Calculated properties

GAM predicts that a film with its surfaces parallel to the (100) planes of Sc2Ni6Si (roughly 8 angstroms thick, using the ordered phase's crystallographic axes) has a work function of 3.77 eV.
r²SCAN predicts that the (110) surface of IrNi3 (P4/mmm) (5.5 Å film) has a density of states within about 0.2 eV of the Fermi level of 1.403 states/eV per atom, a spin polarisation near the Fermi level of -52.23 % and a largest spin moment on one atom of 0.902 μB.
HSE06 predicts that Cs2TaBr4I2 (I4/mmm) has a formation energy of -1.37 eV/atom.
r2SCAN+rVV10 predicts that the Cr8Co (110) surface (I4/mmm) (11.9 Å slab) (remark: doubtful) has a density of states within about 0.2 eV of the Fermi level of 0.848 states/eV per atom, a spin polarisation near the Fermi level of 24.30 % and a largest spin moment on one atom of 2.628 μB.
r2SCAN+SOC predicts that a neutral platinum antisite on the zinc site in PtZn2Al (P6_3/mmc) (32-atom simulation cell, with respect to the elemental phases) (remark: doubtful: it includes the strain energy of another functional's geometry) has a formation energy of -0.37 eV.
HSE06 gives the (010) surface of NaBi2NbO6 (P21/c) (9.1 Å film) an ionization energy of 6.22 eV.
PET-OMAD-S (machine-learned potential) predicts that a calcium dopant on an indium site in CuAl2-type AgIn2 (sublattice concentration 1/16) has a substitution energy of -1.18 eV.
MACE-MPA-0 (machine-learned potential) predicts that Cd3Hg3SeTe5 (Cm) has a bulk modulus of 35 GPa.
rVV10 gives an atomically thin sheet of InGa3TeSe3 (Cm) (2 ML) a mean electron effective mass of 0.12 m_e.
PET-OMAD-S (machine-learned potential) predicts that Pt2AuCu3Pd2 (Fmmm) has a transverse speed of sound in a polycrystal of 1.910 km/s and an elastic Debye temperature of 266.8 K.
HSE06 gives Si substituting for Rh in VRh3 (Pm-3m) (1 in 24) a density of states within about 0.4 eV of the Fermi level of 0.425 states/eV per atom.
rVV10 predicts that a bismuth dopant on a tin site in NbV2Sn2S10 (P-3m1) (sublattice concentration 1/6) (remark: doubtful) has a net spin moment of the cell of 6.679 μB.
HSE06 gives the SnGe3 (110) surface (I-42d) (d_slab = 10.4 Å, hydrogen termination) a computed smallest direct gap of 1.481 eV.
HISS predicts that AlBiO4 (Cmmm) (remark: doubtful) has a computed widest gap near the Fermi level of 2.373 eV.
HSE06 gives the (100) face of cobalt digermanide (CoGe2) (C2/m) (10.8 Å slab) a work function of 4.63 eV.
SevenNet-l3i5 (machine-learned potential) predicts that a neutral Pt vacancy (11-fold site) in CrPt5P (P4/mmm) (28-atom cell, from the pure elements) has a formation energy of 0.83 eV.
r2SCAN+rVV10 predicts that a cadmium dopant on a gallium site in Y4PdAg2Ga (R-3m) (sublattice concentration 1/4) has a density of states within about 0.4 eV of the Fermi level of 0.611 states/eV per atom.
r²SCAN gives YNiGa2 (Cmcm) a formation energy of -0.71 eV/atom.
r²SCAN predicts that the Ta11Nb (010) surface (Cmmm) (20.9 Å slab) has a density of states within about 0.2 eV of the Fermi level of 1.238 states/eV per atom.
PBEsol predicts that the Zn5Se3Te2 (11-20) surface (R3m) (4.1 Å slab) has an electron affinity of 3.19 eV.
HISS gives the CaPtAl4 (110) surface (Cmcm) (4.0 Å slab) (remark: doubtful: it includes the strain energy of another functional's geometry) a surface energy of 1.34 J/m2.
DD-PBE0 predicts that an iron dopant on an antimony site (next to 3 Se and 3 Te) in Sb2Se2Te (R3m) (sublattice concentration 1/14) has a computed widest gap near the Fermi level of 0.382 eV, a computed gap between filled and empty levels of 0.382 eV, a net spin moment of the cell of 5 μB and a largest spin moment on one atom of 3.418 μB.
Experiment gives bulk Nb3S4 (P63/m) a band gap of 0 eV (a metal, no gap). vdW-DF gives a sheet of Nb3S4 (P-3m1) (1 layer) a computed band gap of 0.00 eV.
r²SCAN gives the (11-20) surface of GdZnPO (R-3m) (7.8 Å film) a net magnetic moment of 1.75 μB/atom.
HSE06 gives the Au5Ag6Cu (001) surface (Immm) (12.0 Å slab) (remark: doubtful: it includes the strain energy of another functional's geometry) a surface energy of 0.87 J/m2.
HSE06 predicts that a manganese dopant on a silicon site in zinc metasilicate (ZnSiO3) (Ibam) (sublattice concentration 1/8) (remark: doubtful: it includes the strain energy of another functional's geometry) has a substitution energy of 5.31 eV.
PBEsol predicts that a (010) film of TiIr (about 8 Å thick ({110} on the underlying tetragonal axes), with Pt for the outermost Ir) has a mean distance to the nearest neighbour of 2.646 Å, a height between the outermost atoms of 6.426 Å and a distance from a replaced site to the nearest atom of the rest of the film of 2.595 Å.
MS0 predicts that a rhenium dopant on a cadmium site in stannite Cu2CdSiTe4 (sublattice concentration 1/4) (remark: doubtful: the moment doesn't fit the electron count, so bands are partly filled on this k-mesh) has a computed gap between filled and empty levels of 0.000 eV.
rev-vdW-DF2 predicts that an atomically thin sheet of platinum disulfide (PtS2) (Pbca) (2 ML) has an electron affinity of 4.15 eV.
PBEsol predicts that Ta3V2S8 (C2/m) has a formation energy of -1.04 eV/atom.
r²SCAN predicts that BaThSb2 (R-3m) has a hole mass (harmonic mean over directions) of 0.308 m_e.
HSE06 gives a neutral gold antisite on the palladium site (site 1 of 2) in Pd3Au (I4/mmm) (32-atom supercell) a density of states within about 0.4 eV of the Fermi level of 0.948 states/eV per atom.